* AgY2Ge2 (#127), biaxially strained by +1% in the (100) plane: PBEsol E_strained − E_unstrained 1.943 meV/atom, mean in-plane normal stress in the tension-positive convention 1.429 GPa
* GaB3N2P2 (#44), biaxially strained by +1.6% in the (010) plane: GFN1-xTB (tight binding) E_strained − E_unstrained 6.289 meV/atom, mean in-plane normal stress in the tension-positive convention 4.413 GPa